Computed values

NbN [Fm-3m], under a constant hydrostatic pressure of 4 GPa, in shear on (110) along [1-10], other stresses relaxed, stress and strain counted from the hydrostatic state / r2SCAN meta-GGA (remark: in r2SCAN the structure is unstable, or nearly so, even before it's strained) / d(Nb–N) of the most stretched bond at shear strain γ = 0% 2.197 Å / d(Nb–N) of the most stretched bond at shear strain γ = 1.4% 2.213 Å / d(Nb–N) of the most stretched bond at shear strain γ = 3.5% 2.238 Å / d(Nb–N) of the most stretched bond at shear strain γ = 7% 2.285 Å / d(Nb–N) of the most stretched bond at shear strain γ = 10.5% 2.338 Å / d(Nb–N) of the most stretched bond at shear strain γ = 14% 2.396 Å